{"compound": "NiAu2GaO6", "space_group": "C2/c", "system": "T/K = 300", "method": "r2SCAN+U", "frequency below which heat is carried (50%) [cm-1]": 62, "frequency below which heat is carried (90%) [cm-1]": 132}
{"compound": "Ba2InAlSe5", "space_group": "Cmc21", "system": "T/K = 300", "method": "r2SCAN+rVV10", "frequency below which heat is carried (50%) [cm-1]": 33, "frequency below which heat is carried (90%) [cm-1]": 125}
{"compound": "kappa-phase Zr9Mo4O3", "system": "T/K = 600", "method": "r2SCAN meta-GGA", "frequency below which heat is carried (50%) [cm-1]": 60, "frequency below which heat is carried (90%) [cm-1]": 132}
{"compound": "Ba2ZrF8", "space_group": "Pnma", "system": "T/K = 300", "method": "r2SCAN meta-GGA", "frequency below which heat is carried (50%) [cm-1]": 45, "frequency below which heat is carried (90%) [cm-1]": 219}
{"compound": "La4Ge3S12", "space_group": "R3c", "system": "T/K = 300", "method": "r2SCAN meta-GGA", "frequency below which heat is carried (50%) [cm-1]": 38, "frequency below which heat is carried (90%) [cm-1]": 116}
{"compound": "ZnScAlO4", "space_group": "Imma", "system": "T/K = 600", "method": "r2SCAN meta-GGA", "frequency below which heat is carried (50%) [cm-1]": 81, "frequency below which heat is carried (90%) [cm-1]": 248}
{"compound": "Föppl-structure Li2O2", "system": "T/K = 300", "method": "r2SCAN meta-GGA", "frequency below which heat is carried (50%) [cm-1]": 185, "frequency below which heat is carried (90%) [cm-1]": 337}
{"compound": "Nb2O5", "space_group": "P21/m", "system": "T/K = 300", "method": "r2SCAN+rVV10", "frequency below which heat is carried (50%) [cm-1]": 75, "frequency below which heat is carried (90%) [cm-1]": 307}